First-principles data

DFT-LDA run on Fe-doped monoclinic HfO2 (P21/c) with Fe on 12.5% of cation sites and charge-compensating vacancies on 3.12% of O sites, fully relaxed, single Hf28Fe4O62 SQS (remark: not checked against measurements) finished: shortest edge of the pseudocubic cell = 5.043 Å, middle edge of the pseudocubic cell = 5.102 Å, longest edge of the pseudocubic cell = 5.224 Å
r2SCAN+rVV10 run on Hf0.5Zr0.5O2 in the tetragonal P42/nmc structure with Be replacing 3.12% of the cations, charge-balanced by vacancies on 1.56% of the O sites, on a (001) polar-phase template at +2% epitaxial strain, in its own energetically favored orientation, one Zr16Hf15BeO63 quasirandom configuration (remark: not checked against measurements; the tetragonal cell is distorted, and is tetragonal only on average) finished: shortest edge of the pseudocubic cell = 5.027 Å, middle edge of the pseudocubic cell = 5.139 Å, longest edge of the pseudocubic cell = 5.349 Å
HSE run on tetragonal (P42/nmc) Hf0.5Zr0.5O2 co-doped with La on 3.12% and Sc on 3.12% of the cation sites, with compensating vacancies on 1.56% of the O sites, fully relaxed, single Hf15Zr15LaScO63 SQS (remark: not checked against measurements; the tetragonal cell is distorted, and is tetragonal only on average) finished: shortest edge of the pseudocubic cell = 5.101 Å, middle edge of the pseudocubic cell = 5.104 Å, longest edge of the pseudocubic cell = 5.204 Å
r2SCAN+rVV10 run on antipolar orthorhombic (Pbca) Hf0.5Zr0.5O2 with Al on 6.25% of the cation sites, compensating vacancies on 1.56% of the O sites and uncompensated vacancies on 3.12% of the O sites, stress-free, one quasi-random Hf15Zr15Al2O61 cell (remark: not checked against measurements) finished: shortest edge of the pseudocubic cell = 4.998 Å, middle edge of the pseudocubic cell = 5.040 Å, longest edge of the pseudocubic cell = 5.196 Å
r2SCAN+rVV10 run on non-polar orthorhombic ZrO2 (space group Pbcn) doped with 25 cat.% Sn, fully relaxed, single Zr24Sn8O64 SQS (remark: not checked against measurements) finished: shortest edge of the pseudocubic cell = 4.956 Å, middle edge of the pseudocubic cell = 5.199 Å, longest edge of the pseudocubic cell = 5.667 Å
DFT-LDA run on Ni-doped orthorhombic Pbcn HfO2 with 3.12% of cation sites doped and charge-compensating O vacancies on 1.56% of O sites, fully relaxed, single Hf31NiO63 SQS (remark: not checked against measurements) finished: shortest edge of the pseudocubic cell = 4.897 Å, middle edge of the pseudocubic cell = 5.136 Å, longest edge of the pseudocubic cell = 5.600 Å
DFT-LDA run on La+Ta co-substituted HfO2 with the tetragonal P42/nmc structure (cation-site fractions: 6.25% La, 6.25% Ta), on a (001) polar-phase template at 0% epitaxial strain, in its own energetically favored orientation, one Hf28La2Ta2O64 quasirandom configuration (remark: not checked against measurements; the tetragonal cell is distorted, and is tetragonal only on average) finished: shortest edge of the pseudocubic cell = 5.017 Å, middle edge of the pseudocubic cell = 5.058 Å, longest edge of the pseudocubic cell = 5.203 Å
DFT-LDA run on antipolar orthorhombic (Pbca) ZrO2 with La on 12.5% of the cation sites and Nb on 12.5% of the cation sites, stress-free, one quasi-random Zr24La4Nb4O64 cell (remark: not checked against measurements) finished: shortest edge of the pseudocubic cell = 5.050 Å, middle edge of the pseudocubic cell = 5.088 Å, longest edge of the pseudocubic cell = 5.241 Å